First-principles data

Within DFT (r2SCAN), Cu7Rh (Fm-3m) (ε_biax = +1% in the (001) plane) is found to have a mass density of 9.569 g/cc, an avg. NN distance rNN of 2.551 Å, a minimum first-shell distance around Rh of 2.551 Å, a longest Rh–X distance (X = first-shell neighbor) of 2.583 Å and a perpendicular strain ε⊥ along the (001) normal of -1.493 %.

Sn4CdZnSr4O2S12 (P-4) was studied in hybrid DFT (HSE06), where its mass density equals 3.823 g/cc, its avg. NN distance rNN equals 2.354 Å, its unit-cell parameter a equals 9.810 Å, its c-axis lattice parameter equals 6.407 Å and its first-shell ⟨d⟩ at the Sn site equals 2.023 Å.

Within DFT (r2SCAN), Ga3In4BN8 (P3m1) is found to have a mass density of 6.382 g/cc, an avg. NN distance rNN of 1.942 Å, a unit-cell parameter a of 3.313 Å, a c-axis lattice parameter of 21.67 Å and a ⟨d⟩ from the In site to its 4 NNs of 2.113 Å.

Within DFT (r2SCAN), HgPbSe2 (P3m1) is found to have a mass density of 7.783 g/cc, an avg. NN distance rNN of 2.732 Å, a unit-cell parameter a of 4.348 Å, a c-axis lattice parameter of 7.373 Å and a ⟨d⟩ from the Pb site to its 4 NNs of 3.013 Å.